With DFT-PBEsol, we obtain for Cr at the (11-21)[1-100] symmetric tilt grain boundary in hcp Ru (one solute atom per 0.84 nm²) (remark: the same calculation in r2SCAN missed its lab check) a minimum segregation energy over all sites, relative to a substitutional site in bulk Ru (negative if bound) of -0.21 eV.